compound; symmetry; system; theory; remark; result
amorphous mixed oxide of indium, gallium and zinc in the atomic proportions 1:3:6; -; "O atom (bonded to 1 In and 2 Ga; 2.17 Å from the defect) at interstitial H (charge +1; as a hydroxyl; nearest metals Ga at 2.4 Å, Zn at 2.4 Å, Ga at 2.6 Å, In at 2.9 Å and Ga at 3.1 Å)"; r²SCAN; "not checked against measurements; a learned potential made the glass; without the cell's charged background, about 0.2 eV higher per unit of positive charge; with the core hole its sign may differ"; "initial-state O 1s binding-energy shift (relative to its element's mean in the defect-free film) 0.78 eV; initial-state O 1s binding-energy shift (relative to the same atom without the defect) 0.23 eV"
cyclo[C(CH2CH3)(SiH3)CHCHCHCH] adsorbate on the Si-terminated (111) surface of NiSi2; -; -; detailed balance with unit sticking on rev-vdW-DF2; this method missed its lab check on binding energies; "log10 of the desorption rate constant in s⁻¹ (200 °C) 9.9; log10 of the desorption rate constant in s⁻¹ (300 °C) 11.4; log10 of the desorption rate constant in s⁻¹ (400 °C) 12.4"
clean (111) surface of copper; -; "reaction [C4H6O2]H* + RuO4 → [C4H6O2]ORuO2(OH)* at a full inhibitor layer of butanoic acid (bound by nPrCOOH → C4H7O2* + ½ H2; 6.1 per nm²), A = 1.48 nm² per cell"; rev-vdW-DF2//r2SCAN+rVV10; "not checked against measurements; an unconfirmed saddle; the adsorbed precursor is ionized, so this holds only at about one per cell"; activation barrier (from the adsorbed state) 1.25 eV
the gas-phase dissociative ionization e⁻ + Cr(CO)5 → Cr(CO)4 + CO⁺ + 2 e⁻; -; -; r2SCAN-D4//ωB97X-D3(BJ); -; thermochemical threshold energy at 0 K 15.69 eV
amorphous gallium-zinc oxide (1:2 Ga:Zn); -; "Zn atom (with a share of the trapped electrons; neighbours O at 2.05, 2.14 and 2.14 Å; nearest metal Ga at 2.46 Å; 2.31 Å from the defect) at interstitial H (charge -1; as a hydroxyl; nearest metals Ga at 2.3 Å, Zn at 2.3 Å, Zn at 2.4 Å, Zn at 2.6 Å and Zn at 2.7 Å)"; HSE06 ΔSCF on r2SCAN geometries; "not checked against measurements; a learned potential made the glass; metals trap two of the electrons, and in HSE06 such forms are almost never as stable as charge +1; includes a lasting rearrangement of the glass; without the cell's charged background, about 0.2 eV higher per unit of positive charge"; core-level Zn 2p binding-energy shift (relative to its element's mean in the defect-free film) -0.25 eV
H interstitial near the Si(001) interface with Si4O5N2; -; 4.3 Å into the amorphous Si4O5N2 from interface 1, bonded to 1 N at charge +1, bonded to 1 Si at charge -1, Fermi level at the VBM of Si, against H2 molecules; r²SCAN; "one site in one model; not checked against measurements"; "formation energy (charge +1) 0.97 eV; formation energy (charge 0) 2.28 eV; formation energy (charge -1) 1.64 eV"
C at the Σ3 (111)[1-10] STGB in bcc Mo; -; interstitial, 5.82 solute atoms/nm²; r²SCAN; -; "shortest C-Mo distance 2.11 Å; Bader charge of the C solute -1.52 e; expansion normal to the boundary, relative to the clean one 0.18 Å"
amorphous Al2O3 with 7.2 OH per nm²; -; "reaction O-H* + MoCl5 → O-MoCl4* + HCl at a full inhibitor layer of hexafluoroacetylacetone (enol) (bound by Hhfac + OH* → C5HO2F6* + H2O; 2.7 per nm²), 1.11 nm² cell, gas at 10 Pa"; transition-state theory on HSE06-D3(BJ)//r2SCAN+rVV10; "not checked against measurements; one patch of a glass that a learned potential made; the slab has a lower form; with estimated vibrations"; "log10 of the net rate per site in s⁻¹, ignoring competing reactions (250 °C) -22.0; log10 of the net rate per site in s⁻¹, ignoring competing reactions (400 °C) -17.7; log10 of the net rate per site in s⁻¹, ignoring competing reactions (550 °C) -14.9"
the Σ3 (11 11 -4)/(1 1 16)[1-10] asymmetric tilt grain boundary in bcc W; -; -; r²SCAN; -; radius of the largest interstitial hole, to the nearest nucleus 2.16 Å
Ti at the coincidence interface of Rh(111) with Ta-terminated WC-type TaN(0001); -; one solute atom per 1.00 nm², matched at 16:13 surface cells, rotated by 13.9°, TaN strained by 1.5% and 1.5%; r²SCAN; "not checked against measurements; an idealized interface, with no sites tried inside the TaN; the host has moments that may be an artifact; the conductor would break within itself first"; free-surface segregation energy from a substitutional site in bulk Rh (negative if bound) (solute on the Rh fracture surface) -0.31 eV
2-atom tungsten cluster on the (111) surface of silicon, each top Si atom capped by one H; -; minimum-energy geometry found, adsorbate–surface reaction allowed; r2SCAN+rVV10; "this method missed its lab check; it reacts with the surface, and a lower structure may well be missing"; "binding energy per atom against isolated adatoms (positive if bound) 0.09 eV; energy per atom relative to the bulk metal 3.56 eV; binding energy per atom against free atoms (positive if bound) 4.79 eV"
fluorinated β-Ga2O3(010) with 11.6×10¹⁴ F/cm²; -; reaction Ga* + 3 F* + Sn(acac)2(g) → Ga vacancy + GaF2(acac)(g) + SnF(acac)(g) at a top Ga atom (originally bonded to 3 F and 2 O), surface area of 1.37 nm² per cell; r2SCAN+rVV10; "this method missed its lab check on which materials etch; the surface is metastable, as it has a lower form"; overall reaction energy per atom removed 3.65 eV
interstitial O in amorphous In-Ga-O with an In/Ga atomic ratio of 1/2; -; EF = E_CBM, μ_O = ½E(O2), peroxide site, bond lengths at q = 0: O(1)–Ga 1.95 Å, O(1)–In 2.18 Å, O(2)–In 2.14 and 2.15 Å; r²SCAN; "a learned potential made the glass; not checked against measurements, and a related check on crystals missed; a single hole may be bound too weakly; one site in one model; includes a lasting rearrangement of the glass"; formation energy (charge -1) 0.14 eV
TiBr2; P-3m1; -; r2SCAN+rVV10//rev-vdW-DF2; "not checked against measurements; has imaginary modes; open d shells are described poorly without a U"; "harmonic free energy of formation at 200 °C (from solid Ti and Br2 gas at 1 bar) -1.211 eV/atom; harmonic free energy of formation at 300 °C (from solid Ti and Br2 gas at 1 bar) -1.156 eV/atom; harmonic free energy of formation at 400 °C (from solid Ti and Br2 gas at 1 bar) -1.102 eV/atom"
the gas-phase reaction GaF3(OMe2) → GaF3 + Me2O; -; -; a collision-limit estimate on r2SCAN-D4//PBE0-D3(BJ); not checked against measurements; "log10 of an upper bound on the high-pressure rate constant in s⁻¹ (200 °C) 3.6; log10 of an upper bound on the high-pressure rate constant in s⁻¹ (300 °C) 6.0; log10 of an upper bound on the high-pressure rate constant in s⁻¹ (400 °C) 7.7"
NiAl; Pm-3m; fluorine at an interstitial site (F_i); r²SCAN; -; "relaxation volume (216-site supercell) 15.2 Å³; distance from the defect atom to the nearest Al atom 1.78 Å"